Simulation summary

the gas-phase reaction HfCp2Cl2 → HfCpCl2 + Cp
functional: PBE0-D3(BJ)
shortest Hf-C distance to the leaving ligand in the reactant: 2.480 Å
longest Hf-C distance to the leaving ligand in the reactant: 2.519 Å
total Wiberg-Mayer bond order to the leaving ligand: 1.29
Bader charge on the leaving ligand in the reactant: -0.46 e
electronic dissociation energy to unrelaxed fragments: 485 kJ/mol